{"formula": "β-Si3N4(0001) with surface group densities of 6.0 nm⁻² (OH) and 6.0 nm⁻² (NH)", "case": "reaction O-H* + Ru(EtCp)2 → O-Ru(EtCp)* + EtCpH (Ru(EtCp)2 = bis(ethylcyclopentadienyl)ruthenium) at a full inhibitor layer of (dimethylamino)trimethylsilane (bound by SiMe3(NMe2) + H* → SiC3H9* + C2H7N; 2.0 per nm²), 1.50 nm² surface unit cell, gas-phase pressure of 10 Pa", "xc": "transition-state theory on HSE06-D3(BJ)//r2SCAN+rVV10", "remark": "not checked against measurements; an unconfirmed saddle; the slab has a lower form; with estimated vibrations", "Arrhenius activation energy of the reaction from the adsorbed state (250 °C) [eV]": 3.68, "log10 of the rate constant of the reaction from the adsorbed state in s⁻¹ (250 °C)": -22.3, "log10 of the reverse rate constant in s⁻¹ (250 °C)": 10.6, "log10 of the reaction probability per collision (250 °C)": -34.9}
{"formula": "non-crystalline SiO2 with 4.1 surface OH groups per square nanometer", "case": "reaction Ru(tmm)(CO)3 → Ru(tmm)(CO)2* + CO (Ru(tmm)(CO)3 = tricarbonyl(trimethylenemethane)ruthenium) at a full inhibitor layer of (dimethylamino)trimethylsilane (bound by SiMe3(NMe2) + H* → SiC3H9* + C2H7N; 2.8 per nm²), less one molecule per cell,, 1.45 nm² surface unit cell, gas-phase pressure of 10 Pa", "xc": "transition-state theory on ωB97M-V//r2SCAN+rVV10", "remark": "not checked against measurements; one patch of a glass that a learned potential made; the slab has a lower form; with estimated vibrations", "Arrhenius activation energy of the reaction from the adsorbed state (250 °C) [eV]": 1.71, "log10 of the rate constant of the reaction from the adsorbed state in s⁻¹ (250 °C)": -4.6, "log10 of the reverse rate constant in s⁻¹ (250 °C)": 7.3, "Arrhenius activation energy of desorption of the gaseous product (250 °C) [eV]": 0.24, "log10 of the rate constant of desorption of the gaseous product in s⁻¹ (250 °C)": 12.8, "log10 of the reaction probability per collision (250 °C)": -16.3}
{"formula": "amorphous Al2O3 with 7.2 OH per nm²", "case": "reaction O-H* + MoCp2H2 → O-MoH2(C5H5)* + CpH (MoCp2H2 = bis(cyclopentadienyl)dihydridomolybdenum) at a full inhibitor layer of acetylacetone (enol) (bound by Hacac + OH* → C5H7O2* + H2O; 3.6 per nm²), 1.11 nm² cell, gas at 10 Pa", "xc": "transition-state theory on r2SCAN+rVV10", "remark": "not checked against measurements; from a constrained structure, not a true saddle; one patch of a glass that a learned potential made; the slab has a lower form; with estimated vibrations", "Arrhenius activation energy of the reaction from the adsorbed state (250 °C) [eV]": 4.74, "log10 of the prefactor of the reaction from the adsorbed state in s⁻¹ (250 °C)": 12.3, "log10 of the rate constant of the reaction from the adsorbed state in s⁻¹ (250 °C)": -33.4, "log10 of the reaction probability per collision (250 °C)": -45.3}
{"formula": "amorphous HfO2 substrate (OH coverage 6.7 nm⁻²) bearing the MoF5* and F* fragments of MoF6 in a relaxed configuration where Mo has pulled one O off the surface", "case": "reaction MoOF5* + H2 → MoHOF4* + HF, 1.19 nm² surface unit cell, gas-phase pressure of 10 Pa", "xc": "transition-state theory on HSE06-D3(BJ)//r2SCAN+rVV10", "remark": "not checked against measurements; a higher saddle may lie on the way; an unconfirmed saddle; one patch of a glass that a learned potential made; the precursor's own reaction is doubtful; with estimated vibrations", "Arrhenius activation energy of the reaction from the adsorbed state (250 °C) [eV]": 1.51, "log10 of the rate constant of the reaction from the adsorbed state in s⁻¹ (250 °C)": -2.6, "log10 of the reverse rate constant in s⁻¹ (250 °C)": 7.7, "log10 of the reaction probability per collision (250 °C)": -15.8}
{"formula": "Mo (110), bare", "case": "reaction Mo(PhEt)2 → C16H19Mo* + H* (by C-H scission; Mo(PhEt)2 = bis(ethylbenzene)molybdenum) at a full inhibitor layer of butanethiol (bound by BuSH → C4H9S* + ½ H2; 5.9 per nm²), less one molecule per cell,, 1.54 nm² surface unit cell, gas-phase pressure of 10 Pa", "xc": "transition-state theory on rev-vdW-DF2//r2SCAN+rVV10", "remark": "not checked against measurements; an unconfirmed saddle; with estimated vibrations", "Arrhenius activation energy of the reaction from the adsorbed state (250 °C) [eV]": 1.63, "log10 of the rate constant of the reaction from the adsorbed state in s⁻¹ (250 °C)": -3.3, "log10 of the reverse rate constant in s⁻¹ (250 °C)": 6.9}
{"formula": "W (110), bare", "case": "reaction Mo(CO)6 → Mo(CO)5* + CO* at a full inhibitor layer of bis(dimethylamino)dimethylsilane (bound by SiMe2(NMe2)2 → SiC4H12N* + C2H6N*; 1.3 per nm²), 1.48 nm² surface unit cell, gas-phase pressure of 10 Pa", "xc": "transition-state theory on optB88-vdW//r2SCAN+rVV10", "remark": "not checked against measurements; from a constrained structure, not a true saddle; other bonds change too; the inhibitors move aside, over an unknown barrier; the rate leaves out the wait in a deeper state, so may be far too fast; the top may be a constrained point on the way into the layer; with estimated vibrations", "Arrhenius activation energy of the reaction from the adsorbed state (250 °C) [eV]": 0.49, "log10 of the rate constant of the reaction from the adsorbed state in s⁻¹ (250 °C)": 5.6, "log10 of the reverse rate constant in s⁻¹ (250 °C)": -4.7, "log10 of the reaction probability per collision (250 °C)": -6.6}
{"formula": "bare TiN(100)", "case": "reaction [C4H4N]* + Ru(tmm)(CO)3 → [C4H4N]Ru(tmm)(CO)2* + CO (Ru(tmm)(CO)3 = tricarbonyl(trimethylenemethane)ruthenium) at a full inhibitor layer of pyrrole (bound by pyrrole → C4H4N* + ½ H2; 3.9 per nm²), less one molecule per cell,, 1.78 nm² cell, gas at 10 Pa", "xc": "transition-state theory on optB88-vdW//r2SCAN+rVV10", "remark": "not checked against measurements; an unconfirmed saddle; with estimated vibrations", "Arrhenius activation energy of the reaction from the adsorbed state (250 °C) [eV]": 1.69, "log10 of the rate constant of the reaction from the adsorbed state in s⁻¹ (250 °C)": -3.1, "log10 of the reverse rate constant in s⁻¹ (250 °C)": 11.0, "log10 of the reaction probability per collision (250 °C)": -9.3}
{"formula": "amorphous TiO2 with 4.1 OH per nm²", "case": "reaction O-H* + Ti(NMe2)4 → O-Ti(NMe2)3* + HNMe2 (Ti(NMe2)4 = tetrakis(dimethylamido)titanium) at a full inhibitor layer of aniline (bound by aniline + OH* → C6H6N* + H2O; 2.7 per nm²), less one molecule per cell,, 1.46 nm² cell, gas at 10 Pa", "xc": "transition-state theory on rev-vdW-DF2//r2SCAN+rVV10", "remark": "not checked against measurements; one patch of a glass that a learned potential made; with estimated vibrations", "Arrhenius activation energy of the reaction from the adsorbed state (250 °C) [eV]": 0.74, "log10 of the rate constant of the reaction from the adsorbed state in s⁻¹ (250 °C)": 6.0, "log10 of the reverse rate constant in s⁻¹ (250 °C)": -0.6, "log10 of the reaction probability per collision (250 °C)": -3.8}